triclinic CuTa₂O₆(100) surface (P-1, no. 2), 10.9-Å-thick slab by DFT (PBEsol) (remark: not the ground state) -> net magnetic moment μ 0.11 μB per atom
tetragonal TiCoAgAl (P4mm, no. 99), neutral Al antisite on the Ag site, 32-atom supercell, elemental reference states by DFT (PBEsol) (remark: doubtful: the cells may be in different spin or electronic states, so their differences needn't come from the stated change) -> formation energy -0.22 eV
trigonal Ta₆NbVC₄ (P3m1, no. 156), neutral interstitial vanadium, 48-atom supercell, elemental reference states by r2SCAN+D3(BJ)-ATM (remark: doubtful: it includes the strain energy of another functional's geometry) -> formation energy 3.30 eV
NbSiSb (P4/nmm) by HISS -> density of states within about 0.2 eV of the Fermi energy 0.118 states/eV per atom